{"formula": "orthorhombic FrPH4", "sg": "Cmcm", "xc": "r2SCAN meta-GGA", "electron effective mass mn* (density of states) [m_e]": 1.7, "effective density of states in the conduction band at 300 K [cm^-3]": 5.6e+19, "splitting between the lowest and second-lowest conduction bands [eV]": 0.39, "hole effective mass mh* [m_e]": 1.0, "mdh* [m_e]": 2.6, "effective valence band density of states (300 K) [cm^-3]": 1e+20}